Calculated properties

crystal & space group & theory & computed bandgap energy [eV] \\
\hline
W2MoS4Te2 & Cm & HSE12s & 1.14 \\